Simulation summary

orthorhombic Sr2RuRhFe2Si4 [C222, #21] by HSE06 -> calculated band gap 0.00 eV
hexagonal zinc oxide (ZnO) [P63mc, #186], +0.5% equibiaxial strain in (11-20) by HSE06 -> calculated band gap 2.38 eV; vs observed: unstrained ZnO (hexagonal, P63mc): band gap = 3.35 eV
SrCa2NSb [P4/mmm] by HSE06 -> calculated band gap 0.94 eV
orthorhombic lead tin sulfide (Pb2SnS3) [Immm, #71], +1.5% equibiaxial strain in (010) by SG4 -> calculated band gap 0.00 eV
cubic intermetallic TaMoZn4 [F-43m, #216] by rMS-RPBEl -> calculated band gap 0.00 eV
YRh3Ga2 [P6/mmm] by PBEsol+DMFT -> calculated band gap 0.00 eV
tetragonal BeZnGe2As4 [I-4, #82] by WC -> calculated band gap 0.54 eV
monoclinic Rb3Bi3Te2SSe3 [Cm, #8] by TASK -> calculated band gap 1.95 eV
monoclinic barium nitride (BaN2) [C2/c, #15], lattice parameters set to RaN2 values by r2SCAN-L -> calculated band gap 0.00 eV
tetragonal palladium germanide (Pd2Ge) [P4/nmm, #129] by HISS -> calculated band gap 0.00 eV
orthorhombic In5GaP5Bi [Pmm2, #25] by HSE06 -> calculated band gap 0.00 eV
Sr2YInAg2Se6 [Cm] by r2SCAN-L -> calculated band gap 0.75 eV
Zn2SiO4 [Pbam] by DD-RSH-CAM -> calculated band gap 6.02 eV; vs observed: Zn2SiO4 (willemite, R-3): band gap = 5.4 eV
triclinic CaMgTl2BrCl5 [P1, #1], at 1 GPa by PBEsol -> calculated band gap 3.57 eV
CsAgH3 [I4/mmm] by WC -> calculated band gap 1.49 eV
rhombohedral barium vanadium oxide (BaVO2) [R-3m, #166] by PBEsol (remark: not the ground state) -> calculated band gap 0.00 eV
YPt2Zn [P4/mmm] by HISS -> calculated band gap 0.00 eV
tetragonal cesium rubidium sodium sulfide (CsRbNa2S2) [P4mm, #99] by HSE06 -> calculated band gap 3.31 eV
orthorhombic strontium bismuth oxide (Sr2Bi2O7) [Imma, #74], +0.5% equibiaxial strain in (010) by TASK -> calculated band gap 1.37 eV
monoclinic GeSi3C6 [Cm, #8], at 5 GPa by HSEsol -> calculated band gap 0.00 eV
triclinic Hf2ZrTiS4Se4 [P1, #1] by HSE06+D3(BJ) -> calculated band gap 0.75 eV
AgAl2S3I [Cm], on the lattice of AgGa2S3I by TASK -> calculated band gap 3.49 eV
orthorhombic MgCdZn4Se2Te4 [C222, #21] by HSE06 -> calculated band gap 2.07 eV
hexagonal tin telluride (SnTe2) [P63/mmc, #194], lattice parameters set to TiTe2 values by r2SCAN+rVV10 -> calculated band gap 0.00 eV